t-phase Hf0.5Zr0.5O2 (P42/nmc) anion-doped with S on 6.25% of the anion sublattice (zero pressure, one Hf16Zr16O60S4 SQS) was studied in r2SCAN+rVV10 (remark: this method missed its lab check; the tetragonal cell is distorted, and is tetragonal only on average), where its total energy relative to the ferroelectric orthorhombic phase (Pca21) equals 51.5 meV per formula unit.
Mg/Mo-codoped HfO2 in the antipolar Pbca phase, 6.25 cation% Mg and 6.25 cation% Mo (zero pressure, one Hf28Mg2Mo2O64 SQS) was studied in PBEsol (remark: not checked against measurements), where its total energy relative to the ferroelectric orthorhombic phase (Pca21) equals -9.1 meV per formula unit.